GaCe (Cmcm, #63) was studied in DFT-r2SCAN, where its Re(ε) at 633 nm equals -0.88 and its imaginary relative permittivity (2nk) at 633 nm equals 20.
Within r2SCAN+rVV10, SiAsTe3 (R-3) is found to have a pressure derivative of the band gap of -49.6 meV/GPa, a calculated volume deformation potential of the band gap a_V of 1.18 eV, a calculated V(∂E_g^dir/∂V) of 2.68 eV and a bulk modulus −V(∂P/∂V) of 23.8 GPa.
VK3Cl7 (Cm, #8) was studied in DFT-HSE06, where its largest absolute integrated magnetization in any V atomic sphere equals 0.95 Bohr magnetons.
InZn3Ag6 (P21/m, #11) was studied in DFT-r2SCAN, where its ⟨V_Bader⟩(Ag) equals 18.0 Å3, its ⟨V_Bader⟩(Zn) equals 13.4 Å3 and its ⟨V_Bader⟩(In) equals 19.0 Å3.
Pd4CoTi5 (Pmm2, #25) was studied in DFT-r2SCAN, where its ⟨V_Bader⟩(Ti) equals 10.7 Å3, its ⟨V_Bader⟩(Co) equals 16.7 Å3 and its ⟨V_Bader⟩(Pd) equals 20.2 Å3.
PdSeO3 (palladium selenite) (C2/m, #12) was studied in r2SCAN+rVV10, where its ⟨V_Bader⟩(Pd) equals 17.6 Å3, its ⟨V_Bader⟩(Se) equals 15.4 Å3 and its ⟨V_Bader⟩(O) equals 13.2 Å3.
Within DFT-r2SCAN, KSr3(CO3)4 (R32) is found to have a N(E_F) of 0.62 per eV per atom.
When ZrTe2 (P-3m1) is measured, the density is 6.38 g/cm³. Within r2SCAN+rVV10, ZrTe2 (zirconium ditelluride) (P63mc, #186) is found to have a shear modulus of elasticity of 15.5 GPa, an elastic modulus of 38.8 GPa, a Poisson ratio of 0.25, a calculated density of 6.06 g/cm3, a bulk modulus −V(∂P/∂V) of 24.2 GPa and an A_U of 2.2.
Within r2SCAN+rVV10 shifted to the HSE06 gap, RbSb3Se5 (P21/c, #14) is found to have a calculated offset of the absorption onset above the band gap of 0.04 eV, an optical absorption edge at 10 μm⁻¹ (direct transitions only) of 2.16 eV, a direct-transition absorption coefficient α(589 nm) of 7.2 per μm and an ideal PCE at 0.5 μm absorber thickness (direct transitions only) of 26.3 %.
Within DFT-r2SCAN, ZnCu2Si (R-3m, #166) is found to have a closest Cu–Si contact distance of 2.48 angstrom and a closest Cu–Zn contact distance of 2.60 angstrom.
NaB12CP (Ima2, #46) was studied in DFT-r2SCAN, where its occupation n_2p per B atom equals 2.4, its occupation n_2p per C atom equals 3.4, its mean energy of the filled carbon 2p states measured from the valence band edge equals -3.96 eV, its occupation n_3p per P atom equals 3.1 and its mean energy of the filled phosphorus 3p states measured from the valence band edge equals -4.36 eV.
Within r2SCAN+rVV10, Bi2Sn (C2/m, #12) is found to have a minimum Bi–Bi interatomic distance of 3.11 angstrom and a closest Sn–Bi contact distance of 3.11 angstrom.